First-principles data

Rh2Cu (P-3m1) / DFT (r2SCAN) / elastic shear modulus 110 GPa / E-modulus 286 GPa
Sc2SeS2 (Fddd) / r2SCAN+rVV10 / elastic shear modulus 41 GPa / E-modulus 100 GPa
YFeSbO6 (C2) / DFT (r2SCAN) / elastic shear modulus 69 GPa / E-modulus 180 GPa
Y5As4Te (Immm) / r2SCAN+rVV10 / elastic shear modulus 55 GPa / E-modulus 135 GPa
Cd3(AsO4)2 (P2_1/c) / r2SCAN+rVV10 / elastic shear modulus 27 GPa / E-modulus 71 GPa
Ca2B2O5 (P2_1/c) / DFT (r2SCAN) / elastic shear modulus 40 GPa / E-modulus 105 GPa
AgCd2GaTe4 (Cm) / r2SCAN+rVV10 / elastic shear modulus 14 GPa / E-modulus 38 GPa
Sr3Pt4Cd7 (C2/m) / DFT (r2SCAN) / elastic shear modulus 23 GPa / E-modulus 61 GPa
LiBa2Ag3Bi4 (P-4m2) / DFT (PBEsol) / elastic shear modulus 19 GPa / E-modulus 51 GPa
BaRhPb (Pnma) / r2SCAN+rVV10 / elastic shear modulus 13 GPa / E-modulus 38 GPa
tavorite V(PO4)F / DFT (r2SCAN) / elastic shear modulus 58 GPa / E-modulus 140 GPa
SmInS3 (Pmc2_1) / r2SCAN+rVV10 / elastic shear modulus 33 GPa / E-modulus 86 GPa